DFT results

formula & space group & theory & result \\
\hline
rhombohedral LaPd₆B & R-3m, rhombohedral & r²SCAN & field gradient Vzz (La) 10.5 ×10²¹ V/m²; field gradient's asymmetry (La) 0.00; quadrupole coupling size (La) 52.1 MHz; highest NQR line (La) 11.2 MHz; field gradient Vzz (Pd) 6.26 ×10²¹ V/m²; field gradient's asymmetry (Pd) 0.65 \\
monoclinic K₂CaHgF₆ & P2₁/c, monoclinic & r²SCAN & electron density of states mass 0.79 m_e; effective density of conduction states at 300 K 1.8e+19 per cm³; distance to the next conduction band 0.56 eV; hole mass 4.0 m_e; hole density of states mass 14 m_e; effective density of valence states at 300 K 1.3e+21 per cm³ \\
tetragonal Y₅Rh₂Zn & I4/mcm, tetragonal & r²SCAN & magnetisation 0.020 T; spin polarisation at Fermi level 8 % \\
PtAuInTe3 & Cmcm & r2SCAN+rVV10 & absorption of a small sphere in water (400 to 700 nm) 14 μm²/μm³; absorption of a small sphere in water (700 to 1350 nm) 3.7 μm²/μm³ \\
monoclinic GdPSeS₃ & P2₁/m, monoclinic & r2SCAN+rVV10 & electron mass (at 3° from the normal to the bc plane) 0.95 m_e; electron mass (along b) 1.0 m_e; electron mass (at 3° from c) 2.5 m_e \\
hexagonal Ba₃RhN₃ & P6₃/m, hexagonal & r²SCAN & energy of formation -0.55 eV/atom \\
tetragonal KPt₄B₄ & I4/m, tetragonal & r²SCAN & interband ε2 (3 eV) 14; interband ε2 (5 eV) 5.2 \\
tetragonal TaPd₉In₂ & P4/mmm, tetragonal & r²SCAN & states at Fermi level with spin-orbit coupling 0.26 per eV per atom \\